Computed values

DFT (r2SCAN) predicts that the 11 O atoms (those within 4 Å of the defect) at an O vacancy (charge 0; the missing O was bonded to 3 In and 1 Ga; nearest metals In at 1.7 Å, Ga at 1.8 Å, In at 2.4 Å, In at 2.6 Å and Zn at 3.3 Å) in amorphous InGaZnO4 of low density (5.53 g/cm³) (remark: not checked against measurements; a learned potential made the glass) has a mean initial-state chemical shift in O 1s binding energy with respect to the same sites in the defect-free host of 0.00 eV.
DFT (r2SCAN) gives the 12 O atoms (those within 4 Å of the defect) at interstitial H (charge -1; as H on metal; nearest metals In at 1.8 Å, Zn at 2.3 Å, In at 2.8 Å, Zn at 3.0 Å and Zn at 3.1 Å) in amorphous In-Ga-Zn-O (In:Ga:Zn = 4:2:3) (remark: not checked against measurements; a learned potential made the glass; usually not the lowest form at this charge; without the cell's charged background, about 0.2 eV higher per unit of positive charge) a mean initial-state chemical shift in O 1s binding energy with respect to the same sites in the defect-free host of 0.07 eV.
DFT (r2SCAN) gives the 12 O atoms (those within 4 Å of the defect) at an O vacancy (charge +2; the missing O was bonded to 4 Zn; nearest metals Zn at 2.4 Å, Zn at 2.5 Å, Zn at 2.5 Å, Zn at 2.7 Å and Zn at 3.6 Å) in amorphous GaZnO_x (Ga/Zn = 1/5) (remark: not checked against measurements; a learned potential made the glass; without the cell's charged background, about 0.2 eV higher per unit of positive charge) a mean initial-state chemical shift in O 1s binding energy with respect to the same sites in the defect-free host of 0.39 eV.